Calculated properties

With r2SCAN molecular dynamics, we obtain for the recoil ejection of HfF4 from the surface of reconstruction of clean monoclinic HfO<sub>2</sub>(001) in which 2 F were then put in place of O at 5.7 per nm² (HfF<sub>4</sub> kicked as a unit along the outward surface normal, shared ligands included, bound by 3 Hf-O and 3 F-Hf bonds, Hf 1.69 Å below the topmost atom, 1.06 nm² supercell, T = 0 K) (remark: not checked against measurements; may be off, as the trajectory didn't conserve energy well) an estimated final outward KE of escaped HfF<sub>4</sub> following a recoil of 11.91 eV of 0.77 eV.